Compound	Symmetry	System	Theory	Remark	Result
diamond-cubic Ge	Fd-3m	Sb_Ge-H_i pair, at the experimental lattice parameters, charge state 0, C_3v symmetry	DFT-r2SCAN	the cell may be too small	bond length r(H–Ge) at the defect centre (64-site cell, one-point Brillouin-zone sampling) 1.595 Å; total magnetic moment (spin contribution) 0 μB
zinc-blende SiGe	F-43m	Ga_Si-H_i pair, ordered alloy host, Cs-symmetric defect with charge 0	RPBE at r2SCAN's lattice	-	bond length r(H–Ge) at the defect centre (64-site cell, one-point Brillouin-zone sampling) 1.598 Å